{"formula": "Ir(PF3)4 dissociation into Ir(PF3)3 and PF3 on the Si-terminated (011) surface of IrSi (lattice axes b < a < c)", "xc": "harmonic transition-state theory on rev-vdW-DF2", "remark": "this method missed its lab check on barriers", "log10 of the forward rate constant in s⁻¹ at 200 °C": 10.4, "log10 of the forward rate constant in s⁻¹ at 300 °C": 10.8, "log10 of the forward rate constant in s⁻¹ at 400 °C": 11.0, "300 °C reverse rate constant per site at unit coverages, log10(k/s⁻¹)": -6.1}
{"formula": "gas-phase reaction W(NEt2)6 + H2O → W(NEt2)5(OH) + HNEt2", "xc": "ωB97M(2)//PBE0-D3(BJ)", "remark": "not checked against measurements", "ΔH_298K for the reaction [kJ mol⁻¹]": -67.6}
{"formula": "XeF2 adsorbed on the clean Pt(111) surface", "case": "coverage 0.94 per nm², reacted: split into Xe (on Pt) and 2 × F (on Pt), 2 Xe-F bonds opened", "xc": "vdW-DF2", "remark": "the same calculation in r2SCAN+rVV10 missed its lab check; other products may be lower", "energy change on reactive adsorption of the gas-phase molecule (negative if exothermic) [eV]": -2.78}
{"formula": "tetragonal (P42/nmc) Hf0.5Zr0.5O2 with Ti on 37.5% of the cation sites", "case": "stress-free, one quasi-random Ti12Hf10Zr10O64 cell", "xc": "HSE06 on r2SCAN+rVV10 geometries", "remark": "the same calculation in r2SCAN+rVV10 missed its lab check; the tetragonal cell is distorted, and is tetragonal only on average", "E − E_mono [meV per formula unit]": 46.6}
{"formula": "aqueous cleavage of the Ge-N bond of Ge(OH)3-NHGeH3 (a cluster model of germanium oxynitride) by HF", "case": "extra explicit waters: 3, etchant: 1 M, mechanism: associative", "xc": "r2SCAN-D4/SMD//B3LYP-D4", "remark": "this method missed its lab check", "free energy of the pre-reaction complex with respect to the isolated reactants at 25 °C [kJ mol⁻¹]": -4.1, "Gibbs energy of activation Δ‡G for TS1 measured from the isolated reactants (formation of the Ge-F bond, 25 °C) [kJ mol⁻¹]": 6.3, "ΔG_IM relative to the sum of the isolated reactants (adduct intermediate, T = 25 °C) [kJ mol⁻¹]": -38.1, "free energy of the second transition state (Ge–N bond breaking) relative to the isolated reactants at 25 °C [kJ mol⁻¹]": 3.5, "ΔG of the product complex vs. separated reactants (25 °C) [kJ mol⁻¹]": -48.3}
{"formula": "a shorted capacitor of wurtzite Al0.67Sc0.33N (0001) between Al(111) electrodes", "case": "8 cation planes thick, ordered alloy with zigzag chains of the rarer cation, fcc Al strained to fit the film, abrupt single-domain model, with 1/3 N removed for each outermost cation at its top interface, polarized away from the top interface", "xc": "LDA on r2SCAN+rVV10 geometries", "remark": "not checked against measurements", "electric field in the film perpendicular to the interfaces (positive in the polarisation direction) [MV/cm]": 1.7}
{"formula": "HfO2", "sg": "Pca2_1", "case": "Ca_Hf defect", "xc": "r2SCAN with HSE06 band edges + a polaron self-interaction correction", "remark": "a charge may not be stable; such peaks were too low in GaN", "luminescence peak if a centre of charge -1 captures an electron radiatively [eV]": 3.83}
{"formula": "the aqueous cleavage of the Si-Si bond of SiH(OH)2-SiH3 (a cluster model of silicon) by F⁻", "case": "3 further explicit waters, etchant at 1 mol/L, associative path", "xc": "ωB97M-V/C-PCM//B3LYP-D4", "remark": "this method missed its lab check", "Gibbs free energy of activation ΔG‡ at 25 °C for the greatest climb from the reactants or any previously reached minimum [kJ mol⁻¹]": 31.4, "log₁₀(k_TST/s⁻¹) per bond (25 °C, [etchant] = 1 M)": 7.3}
{"formula": "amorphous In-Ga-Zn-O (In:Ga:Zn = 1:1:4)", "case": "Zn atom (bonded to 4 O; 2.93 Å from the defect) at interstitial H (charge +1; as a hydroxyl; nearest metals Ga at 2.5 Å, Zn at 2.5 Å, Zn at 2.5 Å, Zn at 2.6 Å and Zn at 2.9 Å)", "xc": "r2SCAN", "remark": "such values missed their lab check; a learned potential made the glass", "⁶⁷Zn quadrupolar coupling constant C_Q [MHz]": -16.7, "η_Q": 0.52}
{"formula": "reduced-density amorphous InGaZnO4 (ρ = 4.75 g cm⁻³)", "case": "Ga atom (bonded to 4 O at 1.80 to 1.91 Å), no defects, quench #6", "xc": "r2SCAN with semicore states", "remark": "such values missed their lab check; a learned potential made the glass", "nuclear quadrupole coupling constant C_Q of ⁷¹Ga [MHz]": -27.6}
{"formula": "H⁺ release on reaction of aqueous [GeF(OH)4]⁻ with H2O to form [GeF(OH)5]²⁻", "xc": "ωB97M-V/SMD//B3LYP-D4 with 12 explicit outer waters", "remark": "this method missed its lab check; the method's mean absolute error on like measurements is 1.6 log units", "acid ionization constant (pK_a) at 25 °C": 10.7, "standard reaction Gibbs energy at 25 °C [kJ mol⁻¹]": 60.8}
{"formula": "Hf(OiPr)4 adsorbed on Si(100)-(2×1), with one H on each dimer atom", "case": "molecular adsorption, coverage 0.42 nm⁻²", "xc": "r2SCAN+rVV10", "nearest nonbonded approach of adsorbate Hf to surface H [Å]": 3.45, "maximum adsorption-induced Hf–O bond length change [Å]": 0.020}